[B2GP-PLYP-D3(BJ)//ωB97X-D3(BJ)] gas-phase dissociation TMDSO → CH3SiH(O)CH3 + SiHMe2, parent molecule: 1,1,3,3-tetramethyldisiloxane (remark: not checked against measurements): BDE at 0 K = 5.79 eV
[r2SCAN-D4//ωB97X-D3(BJ)] gas-phase dissociation HfCp2H → HfCp2 + H (remark: not checked against measurements; a ground state's spin is unsure): BDE at 0 K = 3.27 eV
[CCSD(T)//ωB97X-D3(BJ)] gas-phase bond fission of FeI2 yielding FeI + I (remark: not checked against measurements; a ground state's spin is unsure): BDE at 0 K = 3.35 eV
[PBE0-D3(BJ)//ωB97X-D3(BJ)] gas-phase dissociation In(vinyl)2 → In(vinyl) + C2H3 (remark: not checked against measurements): BDE at 0 K = 1.40 eV